| Formula | System | Theory | EA [eV] |
|---|---|---|---|
| tetragonal AgGaS2 | (110) facet, slab thickness = 4.1 Å | r²SCAN+D4 | 3.64 |
| ClCs | thin (001)-oriented layer, ca. 11 Å thick, outermost cesium exchanged for thallium | rSCAN | 2.80 |